Simulation summary

Task: estimate the r2SCAN + Landauer transport result for the Σ11 (110) twist grain boundary in bcc Mo (remark: this method missed its lab check).
Answer: AR 1.03 fΩ m², ⟨R⟩, average electron reflection probability 54.3 % and G/A (Landauer) 0.5290 ×10¹⁵ S/m²

Q: What does r2SCAN + Landauer transport give for the Σ13 (510)[001] symmetric tilt grain boundary in rock-salt TiN (remark: this method missed its lab check on pure metals' clean boundaries; may not be converged)?
A: The AR is 2.01 fΩ m², the ⟨R⟩, average electron reflection probability is 69.9 % and the G/A (Landauer) is 0.3472 ×10¹⁵ S/m².

Task: estimate the LAK + Landauer transport result for the Σ11 (554)/(-1-18)[1-10] asymmetric tilt grain boundary in bcc Ta (remark: the same calculation in r2SCAN missed its lab check).
Answer: AR 0.864 fΩ m², mean reflection coefficient for electrons arriving from the (554) grain 58.2 %, mean reflection coefficient for electrons arriving from the (-1-18) grain 59.7 % and G/A (Landauer) 0.6822 ×10¹⁵ S/m²

Task: estimate the r2SCAN + Landauer transport result for the (11-21) twin boundary of TaN with the WC structure (remark: this method missed its lab check on pure metals' clean boundaries; sensitive to the cell, as the crystal has few channels).
Answer: AR 38.7 fΩ m², ⟨R⟩, average electron reflection probability 56.0 % and G/A (Landauer) 0.01446 ×10¹⁵ S/m²